bixbyite In2O3 in Ia-3, Ni_In, charge 0, spin 1/2, on the In site with 6 O at a mean 2.18 Å, about Ci symmetry, nucleus: In with 6 O at 2.14 to 2.27 Å, 3.3 Å from the atom with the most spin, mean of 2 alike by PBEsol on HSE06 geometries (remark: the isotropic part lacks core polarization) -> isotropic ¹¹⁵In hyperfine coupling a -23.5 MHz, axial ¹¹⁵In hyperfine coupling b (A∥ = a + 2b) 0.68 MHz
ZnGaInO4 in P2/m, nearest-neighbor N_O–Zn_Ga pair, Ga and Zn ordered in rows, charge +1, spin 1/2, on the O site with 2 Ga and 2 Zn at a mean 1.99 Å, about Cs symmetry, nucleus: In with 6 O at 2.11 to 2.21 Å, 2.97 Å from the atom with the most spin by HSE (remark: this charge is never the stable one; the isotropic part lacks core polarization) -> isotropic ¹¹⁵In hyperfine coupling a -37.8 MHz, axial ¹¹⁵In hyperfine coupling b (A∥ = a + 2b) -0.85 MHz
InP, Va_In, charge 0, spin 1/2, about Cs symmetry, nucleus: In with 4 P at 2.55 to 2.56 Å, 4.33 Å from the atom with the most spin by HSE (remark: a lower, rearranged state exists; the state is in doubt; the isotropic part lacks core polarization) -> isotropic ¹¹⁵In hyperfine coupling a 147 MHz, axial ¹¹⁵In hyperfine coupling b (A∥ = a + 2b) 6.11 MHz